Computed values

DFT-r2SCAN run on RuFe2Al3 (P4/mmm), (110) facet, thickness t = 6.2 Å (remark: doubtful: it includes the strain energy of another functional's geometry) finished: E_surf = 1.88 J/m²
DFT-HSE06 run on Ni11AsSi4 (Ama2), far pair (remark: doubtful: it includes the strain energy of another functional's geometry) finished: pair interaction energy E_int (negative values indicate attraction) = 0.581 eV
r2SCAN+SOC run on SrPdP (P2_13), (001) facet, thickness t = 9.5 Å (remark: doubtful: it includes the strain energy of another functional's geometry) finished: E_surf = 1.00 J/m²
PET-OMAD-S (machine-learned potential) run on HfTiSb (P4/nmm), Sn substituting for Sb, 1 in 8 finished: substitutional energy = 0.40 eV